Simulation summary

Ru(0001) surface with a 1/4 ML p(2×2) oxygen adlayer in hcp hollow sites, F atom (bonded to W; one of 4 alike) of intact adsorbed WF6, at a coverage of 0.99/nm² / r2SCAN ΔSCF on r2SCAN+rVV10 geometries (remark: not checked against measurements; partly dissociated, with a bond stretched by over 18%; a bond of the surface opens) / F 1s core-level shift (CLS) from F bound to W in gas-phase WF₆ after conversion to the vacuum scale by adding the adsorbate-free surface's work function -4.62 eV / initial-state term of ΔE_B(F 1s) relative to F attached to W in WF₆ gas, after adding the work function Φ of the adsorbate-free surface -2.56 eV / final-state effect on the F 1s core-electron binding energy shift from F bonded to W in gaseous WF₆, with energy scales aligned by adding the adsorbate-free surface's work function -2.06 eV
Si(100)-(2×1), with one OH and one H on each dimer, and every OH on the same side of the row, F atom (bonded to Si of the surface; accepting an H bond from O) of reacted NF3 (split into N (on Si) and 3 × F (on Si)), coverage 0.85 per nm² / PBEsol ΔSCF on r2SCAN+rVV10 geometries (remark: not checked against measurements; other products may be lower) / F 1s core-level shift with respect to N-bound F in gaseous NF₃ -5.35 eV